Calculated properties

Q: What does r2SCAN give for Ca1 Rh1 Sr3 (Ima2)?
A: The reflectance (450 nm) is 49 %, the reflectance (550 nm) is 47 %, the reflectance (633 nm) is 53 % and the reflectance (650 nm) is 54 %.

Task: estimate the r²SCAN+U result for Ni2MnO2(BO3) (Pbam).
Answer: nearest neighbours (B–O) 1.37 Å, nearest neighbours (Mn–O) 1.92 Å and nearest neighbours (Ni–O) 1.99 Å

Task: estimate the r²SCAN+U result for NaV3(SO4)2(OH)6 (R-3m).
Answer: field gradient Vzz (S) -1.51 ×10²¹ V/m², field gradient's asymmetry (S) 0.00, quadrupole coupling size (S) 2.53 MHz and highest NQR line (S) 1.26 MHz

Task: estimate the r2SCAN result for Al9 Ca2 Pt3 (Cmcm).
Answer: mean Bader basin volume (Ca) 13.0 Å³, mean Bader basin volume (Pt) 38.6 Å³ and mean Bader basin volume (Al) 10.6 Å³